Simulation summary

P42/nmc tetragonal Hf0.5Zr0.5O2, Be on 3.12% of cation sites, compensating O vacancies on 1.56% of O sites, Zr16Hf15BeO63 SQS supercell, one configuration, matched to the polar phase's (111) plane at 0% biaxial strain, own lowest-energy orientation | r2SCAN+rVV10 | mean of the two in-plane normal stresses (positive in tension) 0.0 GPa
ZrO2 (monoclinic, P21/c), in-plane cell vectors of the polar phase's (011) plane scaled by -2% biaxial strain, own orientation of lowest energy | r2SCAN+rVV10 | mean of the two in-plane normal stresses (positive in tension) 4.0 GPa